Calculated properties

Compound, Space group, Case, Functional, Result
tetragonal YAg2, "I4/mmm, No. 139", -, DFT (PBE), average volume per atom 22 Å³ per atom
trigonal Ag2PdSn, "P3m1, No. 156", -, PET-OMat-S (machine-learned potential), average volume per atom 19 Å³ per atom
orthorhombic Si3GeSn2, "Imm2, No. 44", -2% biaxial strain in the (001) plane, DFT (r2SCAN), "DOS within ~0.2 eV of EF 0.064 states/eV per atom; strain energy per atom 8.364 meV atom⁻¹; average in-plane normal stress (+ tensile, − compressive) -2.684 GPa"
rhombohedral ScY2AlO6, "R3, No. 146", -, WC, mh* (harmonic average over directions) 1.808 mₑ